Simulation summary

According to revPBE, SnSi₄Ge₃C₂ [No. 44] (remark: doubtful: it includes the strain energy of another functional's geometry) has a mixing energy relative to SnSi₄Ge₅ and SnSi₄C₅ in the Imm2 structure of 277.0 meV atom⁻¹.